Crystal & Space group & System & Method & V/N [Å³/atom] \\
\hline
beta-Li3AsO4 & - & +2.4% uniaxial deformation along [001] & PET-OMAD-S (machine-learned potential) & 10.7 \\
In2GaP2As & P3m1 & (10-10) in-plane biaxial strain of +1% & PBEsol & 24.8 \\